Simulation summary

compound, space group, system, theory, remark, result
diamond cubic Si, "Fd-3m, no. 227", "Sb–Au defect pair (Sb_Si–Au_Si), charge +1, spin 1/2, about Cs symmetry, nucleus: Au with 3 Si at 2.41 to 2.42 Å and 1 Sb at 2.61 Å, part of the defect, 2.42 Å from the atom with the most spin", PBEsol on HSE06 geometries, the ground state is unsure, ∫(ρ↑ − ρ↓) dV over the atom's Voronoi cell 0.139 electrons
4H-SiC, "P63mc, no. 186", "Ru substituting for Si (Ru_Si), 4H polytype, charge -1, spin 1/2, on the hexagonal site of Si, about Cs symmetry, nucleus: Si with 4 C at 1.87 to 1.90 Å, 3.09 Å from the atom with the most spin, mean of 2 alike", PBEsol on HSE06 geometries, -, ∫(ρ↑ − ρ↓) dV over the atom's Voronoi cell 0.009 electrons
monoclinic HfO2, P21/c, "La on Hf's site next to Y on Hf's site, charge -1, spin 1/2, about C1 symmetry, nucleus: Hf with 7 O at 2.01 to 2.33 Å, 2.06 Å from the atom with the most spin", PBEsol on HSE06 geometries, this charge is never the stable one, ∫(ρ↑ − ρ↓) dV over the atom's Voronoi cell -0.010 electrons
zircon-type HfSiO4, -, "Sn substituting for Hf (Sn_Hf), charge -1, spin 1/2, about D2d symmetry, nucleus: Si with 4 O at 1.61 to 1.63 Å, 3.02 Å from the atom with the most spin, mean of 2 alike", HSE06, this charge is never the stable one, ∫(ρ↑ − ρ↓) dV over the atom's Voronoi cell 0.003 electrons; d-projected spin magnetization within the atom's PAW sphere 0.002 electrons